DFT results

formula & space group & functional & result \\
\hline
barium gadolinium tantalate & #225 & r2SCAN shifted to the HSE06 gap & n(0) 2.02; ε_inf 4.06; index of refraction at 589 nm 2.06; νd 36; absorption threshold for vertical transitions at α = 1 μm⁻¹ 4.91 eV; theoretical optical absorption onset relative to Eg 0.04 eV \\
Ga1 O3 Si1 & #162 & r2SCAN shifted to the HSE06 gap & n(0) 1.78; ε_inf 3.17; index of refraction at 589 nm 1.80; optical birefringence (λ → ∞) 0.044; Δn(589 nm) 0.053; νd 45 \\
O6 Y3 Zr1 & #148 & r2SCAN shifted to the HSE06 gap & n(0) 2.72; ε_inf 7.39; optical birefringence (λ → ∞) 1.354; Δn(589 nm) 1.538; absorption threshold for vertical transitions at α = 1 μm⁻¹ 1.08 eV; theoretical optical absorption onset relative to Eg 0.63 eV \\
Cu1 Fe1 H6 Li3 & #166 & r2SCAN shifted to the HSE06 gap & n(0) 2.07; ε_inf 4.28; index of refraction at 589 nm 2.17; optical birefringence (λ → ∞) 0.231; Δn(589 nm) 0.285; νd 14 \\
Cu(CO)(HSO4) & #14 & r2SCAN+rVV10 shifted to the HSE06 gap & n(0) 1.64; ε_inf 2.70; index of refraction at 589 nm 1.67; optical birefringence (λ → ∞) 0.214; Δn(589 nm) 0.235; νd 38 \\
Ba1 Cl6 Zr1 & #15 & r2SCAN+rVV10 shifted to the HSE06 gap & n(0) 1.84; ε_inf 3.40; index of refraction at 589 nm 1.89; optical birefringence (λ → ∞) 0.036; Δn(589 nm) 0.042; νd 27 \\
K2MnGeBr6 & R-3 & r2SCAN+U+rVV10 shifted to the HSE06 gap & n(0) 2.05; ε_inf 4.19; index of refraction at 589 nm 2.16; optical birefringence (λ → ∞) 0.029; Δn(589 nm) 0.030; νd 12 \\
C15H11NO4S & P-1 & r2SCAN+rVV10 shifted to the HSE06 gap & n(0) 1.89; ε_inf 3.58; index of refraction at 589 nm 1.98; optical birefringence (λ → ∞) 0.545; Δn(589 nm) 0.671; νd 12 \\
Cd1 Cl1 F2 Tl1 & #99 & r2SCAN+rVV10 shifted to the HSE06 gap & n(0) 1.85; ε_inf 3.43; index of refraction at 589 nm 1.89; optical birefringence (λ → ∞) 0.019; Δn(589 nm) 0.024; νd 28 \\
Ge1 O3 Sn1 & #148 & r2SCAN shifted to the HSE06 gap & n(0) 1.96; ε_inf 3.84; index of refraction at 589 nm 2.03; optical birefringence (λ → ∞) 0.005; Δn(589 nm) 0.001; νd 18 \\
Cl6 Cr1 Cs2 Pb1 & #87 & r2SCAN+U+rVV10 shifted to the HSE06 gap & n(0) 1.83; ε_inf 3.34; index of refraction at 589 nm 1.88; optical birefringence (λ → ∞) 0.026; Δn(589 nm) 0.034; absorption threshold for vertical transitions at α = 1 μm⁻¹ 2.72 eV \\
Cl3 Fe1 K1 & #62 & r2SCAN+U shifted to the HSE06 gap & n(0) 1.76; ε_inf 3.10; index of refraction at 589 nm 1.79; optical birefringence (λ → ∞) 0.018; Δn(589 nm) 0.020; νd 35 \\